formula & symmetry & system & functional & remark & result \\
\hline
CsCNS & Pnma, orthorhombic & under biaxial strain of -0.5% in the (001) plane & HSE06@PBE & - & calculated energy gap 5.39 eV \\
ordered CsI₀.₅Br₀.₅ & Fm-3m, cubic & under biaxial strain of +1.6% in the (001) plane & GGA-PBEsol & - & calculated direct band gap 3.973 eV \\
NiCoSi₄ & P4/mmm, tetragonal & - & MACE-MPA-0 (machine-learned potential) & without LO-TO splitting & highest-frequency Γ mode without LO–TO splitting 362 cm-1 \\
Ti₂Y₂O₃S₃ & P-4m2, tetragonal & under 7.5 GPa pressure & MACE-MPA-0 (machine-learned potential) & - & volume per atom 16.1 Å3/atom \\
ordered TiCoGe₀.₅Si₀.₅ & P-6, hexagonal & uniaxially strained by +1.5% along [0001] & PET-OMat-S (machine-learned potential) & - & volume per atom 13.4 Å3/atom \\
Pt₃Co₆TaTi₂ & Pmm2, orthorhombic & - & r²SCAN & - & volume per atom 12.7 Å3/atom \\
SnAgLi₂ & F-43m, cubic & - & GGA-PBEsol & - & electronic density of states near the Fermi level (within about 0.2 eV) 0.261 states/eV per atom; Fermi velocity averaged over the Fermi surface 10.23 10⁵ m/s \\
ordered Ga₀.₇₅Al₀.₂₅P₀.₂₅As₀.₇₅ & Cm, monoclinic & - & AM05 & - & formation energy per atom -0.38 eV atom⁻¹ \\
ordered ZnSe₀.₅Te₀.₅ & P3m1, trigonal & - & GGA-PBEsol & - & hole eff. mass (directional harmonic avg.) 0.204 m_e; shear modulus (VRH average) 25.11 GPa; Young's modulus (Voigt–Reuss–Hill average) 65.56 GPa; elastic stiffness constant C11 91.13 GPa; elastic stiffness constant C12 41.54 GPa \\
Ge2SiN4 & Cc & - & GGA-PBE & doubtful & hole eff. mass (directional harmonic avg.) 1.338 m_e \\
ordered Sn₀.₂₅Ge₀.₇₅ & P-4m2, tetragonal & - & PET-OMAD-S (machine-learned potential) & - & min. optical phonon freq. at Γ (imag. as negative) 54.02 cm-1 \\
AlCoPd₂ & P3m1, trigonal & under 2.5 GPa pressure & optB88-vdW & - & electronic density of states near the Fermi level (within about 0.2 eV) 0.829 states/eV per atom; Fermi velocity averaged over the Fermi surface 3.234 10⁵ m/s; spin polarisation near the Fermi level -41.08 %; maximum spin magnetic moment on a single atom 1.171 μ_B \\
In5P3As2 & R3m & - & r²SCAN & doubtful: it includes the strain energy of another functional's geometry & formation energy per atom -0.37 eV atom⁻¹ \\
Al₅CoW₂ & P4/mmm, tetragonal & - & PW91 & - & volume per atom 14.7 Å3/atom \\
TiBiO₃ & R-3c, rhombohedral & - & HSE & - & calculated energy gap 0.00 eV \\
TaTiHf₂Si₄ & Pmm2, orthorhombic & - & GGA-PBE & - & ρ 8.790 g/cm^3; avg. NN distance rNN 2.662 angstrom; cell length a 3.740 angstrom; lattice parameter b 7.606 angstrom; length of lattice vector c 4.637 angstrom; mean distance d_avg of the 10 nearest atoms from the Ta site 2.860 angstrom \\